Computed values

DFT-PBEsol gives a (100)-oriented tetragonal Sr4SbTe2Cl surface (space group I4/mmm) (9.8 Å thick film) a CBM depth below vacuum of 2.55 eV.

DFT-HSE06 gives AcZnAsO (space group P4/nmm) a calculated Eg (direct) of 1.176 eV.

DFT-HSE06 predicts that a (110)-oriented tetragonal In2CoSc3 surface (space group P4/mmm) (6.7 Å thick film) has a total magnetic moment per atom of 0.18 μB per atom.

OFR2 predicts that monoclinic RhCoAs2 (space group P21/m) has a density of states within about 0.2 eV of the Fermi energy of 0.622 states/eV per atom.

DFT-HSE06 gives N_O (site 2 of 2) in a sheet of molybdenum dioxydichloride (MoO2Cl2) (N doping level: 25%) a valence band maximum below the vacuum level of 8.32 eV.

DFT-PBEsol gives InN (space group I4/mmm) (under -2.4% of biaxial strain in the (001) plane) (remark: doubtful: the average over energy may be far from the value at the Fermi level itself, and can even change the other way) a density of states within about 0.4 eV of the Fermi energy of 0.100 states/eV per atom.

r2SCAN+rVV10 gives Pt_Ti in Cu3Au-type Ir3Ti (1 out of 8) a density of states within about 0.4 eV of the Fermi energy of 0.699 states/eV per atom.

r2SCAN+SOC predicts that a neutral Ba interstitial in BaZn2Bi2 (space group I4/mmm) (25-atom cell) has a density of states within about 0.4 eV of the Fermi energy of 0.317 states/eV per atom.

DFT-r2SCAN gives the (100) surface of HfTaC2 (space group P4/nmm) (4.8 Å film) a density of states within about 0.2 eV of the Fermi energy of 0.381 states/eV per atom.

MACE-MPA-0 (machine-learned potential) gives orthorhombic CuPt6Co4Fe (space group Pmm2) a cell volume per atom of 13.7 Å³/atom.

DFT-HSE06 gives a (110)-oriented tetragonal PdMoHf4 surface (space group P4/mmm) (11.7 Å thick film) a calculated electronic band gap of 0.00 eV.

DFT (LDA) gives neutral V_S (next to 1 Nb and 2 Ta) in orthorhombic MoNbTa2S8 (space group Pmm2) (pure-element reservoirs, 24-atom supercell) (remark: doubtful: it includes the strain energy of another functional's geometry) a defect formation enthalpy ΔHf of 2.94 eV.

MS-B86bl predicts that neutral Ba_i in cubic Sn3SrBa4O12 (space group Im-3m) (40-site supercell) has a density of states within about 0.4 eV of the Fermi energy of 0.581 states/eV per atom.

SOGGA gives a (100)-oriented monoclinic KGeF3 surface (space group P21/m) (13.5 Å thick film) a CBM depth below vacuum of 1.38 eV.

DFT-PBEsol predicts that a (11-20)-oriented rhombohedral IrCuS2 surface (space group R-3m) (7.1 Å thick film) has a CBM depth below vacuum of 4.92 eV.

PET-OMat-S (machine-learned potential) gives neutral Te_Se in monoclinic AgLaSeTe (space group P21/c) (pure-element reservoirs, 32-atom supercell) a defect formation enthalpy ΔHf of 0.82 eV.

DFT-PBEsol gives a (110)-oriented tetragonal PdCo5 surface (space group P4/mmm) (3.6 Å thick film) (remark: doubtful) a spin polarization P close to the Fermi level of -74.93 %.

evGW0@r2SCAN gives neutral Cd_S in tetragonal ordered Mg0.5Cd0.5S (space group P-4m2) (32-site supercell) a calculated maximum gap around the Fermi energy of 2.398 eV and a calculated energy of the lowest unoccupied state relative to the highest occupied state of 0.918 eV.

DFT-PBEsol predicts that As substituting for Co in hcp Co (space group P63/mmc) (1 in 36) (remark: doubtful) has a total magnetization of the cell of 53.97 μB.

DFT-HSE06 gives monoclinic Zn3MgS2Se2 (space group Pm) a mixing enthalpy with respect to Pmn21 Zn2SSe and Pmn21 Mg2SSe of -1.620 meV per atom.

DFT-PBEsol gives Ge_Sb in monoclinic Al6P5Sb (space group C2) (1 out of 4) (remark: doubtful) a substitutional energy of 1.01 eV.

MACE-MPA-0 (machine-learned potential) predicts that triclinic Au3Ag5O8 (space group P-1) has a cell volume per atom of 15.8 Å³/atom.

DFT-r2SCAN predicts that the (10-11) facet of hexagonal tungsten dinitride (WN2) (space group P6422) (7.9 Å thick film) has a surface energy γ of 1.66 J m⁻².

SevenNet-l3i5 (machine-learned potential) predicts that Cl substituting for F (site 1 of 3) in Cs3YF6 (space group P-1) (1 in 18) has a substitutional energy of 1.91 eV.